{"formula": "Nb₄C₃S", "sg": "P6₃/mmc, #194", "xc": "r²SCAN", "magnetic moment [μB/atom]": 0.0}